With RPA@r2SCAN, we obtain for ordered Mo3Sb0.5As0.5 (Pm-3, cubic) an excess enthalpy over a mechanical mixture of Pm-3n Mo3As and Pm-3n Mo3Sb of 16.47 meV per atom.